[r²SCAN] BaAgGe (barium silver germanide) (P63/mmc, hexagonal): enthalpy of formation = -0.45 eV/atom
[r²SCAN] AcPdGa3 intermetallic (Cmcm, orthorhombic): crystallographic density D_x = 8.66 g cm⁻³, signed distance to the hull of all other phases (positive above) = -41 meV/atom, energy of cohesion = 4.00 eV/atom, N(E_F) = 0.39 per eV per atom